Simulation summary

When a (010) slab of monoclinic Sc₂Te₃ [P2₁/m, #11] (4.1 Å thick film) is calculated with SevenNet-l3i5 (machine-learned potential), the surface energy σ is 0.36 J/m². When the (11-20) surface of ScInN2 [P3m1] (7.1 Å film) is calculated with N12 (remark: doubtful: it includes the strain energy of another functional's geometry), the surface energy σ is 1.40 J/m². We ran HISS on the (010) surface of AgMnBr3 [C2/m] (12.2 Å film) (remark: doubtful: it includes the strain energy of another functional's geometry) and found that its surface energy σ is 0.14 J/m². We ran r²SCAN+rVV10+SOC on a (110) slab of tetragonal La₅YAg₄ [P4/mmm, #123] (10.6 Å thick film) (remark: doubtful: it includes the strain energy of another functional's geometry) and found that its surface energy σ is 0.98 J/m². When a (110) slab of tetragonal BeZnTe₂ [I4̄2d, #122] (10.3 Å thick film) is calculated with DFT (PBEsol), the surface energy σ is 0.42 J/m². When a (112̄0) slab of rhombohedral V₂CGe [R3m, #160] (5.9 Å thick film) is calculated with DFT (PBEsol), the surface energy σ is 2.77 J/m². When a (112̄0) slab of trigonal Ta₂NbSiC₄ [P3m1, #156] (8.2 Å thick film) is calculated with SOGGA (remark: doubtful: it includes the strain energy of another functional's geometry), the surface energy σ is 2.17 J/m². We ran hybrid DFT (HSE06) on a (100) slab of tetragonal TaCo₃ [I4/mmm, #139] (5.4 Å thick film) (remark: doubtful: it includes the strain energy of another functional's geometry) and found that its surface energy σ is 2.02 J/m².